copper antimony disulfide (space group Pnma) / r2SCAN / r2SCAN-calculated ε_inf 12.05
Ac2O7Pb2 (space group Fd-3m) / r2SCAN / r2SCAN-calculated ε_inf 5.17
Li2BeH4 (space group R-3) / r2SCAN / r2SCAN-calculated ε_inf 2.93
NaAuCO3 (space group Pnma) / r2SCAN / r2SCAN-calculated ε_inf 3.99
Cs2S2SnTe (space group C2/m) / r2SCAN / r2SCAN-calculated ε_inf 3.75
sodium hafnate (space group C2/m) / r2SCAN / r2SCAN-calculated ε_inf 3.26
LiClO4·H2O (space group P1) / r2SCAN / r2SCAN-calculated ε_inf 2.04
BaMg2O7Si2 (space group C2/c) / r2SCAN / r2SCAN-calculated ε_inf 2.72